Calculated properties

Calculations on CsVN₂ (space group Fd3̄m, no. 227) with DFT (r2SCAN) yield a theoretical density of 4.892 g cm⁻³, a mean NN distance of 2.213 Å, a unit-cell edge length a of 8.317 Å and an average bond length from Cs to its 20 closest atoms of 3.509 Å.
Calculations on AgLa₂Y (space group I4̄m2, no. 119) with DFT (r2SCAN) yield a volume of 29.9 Å³/atom.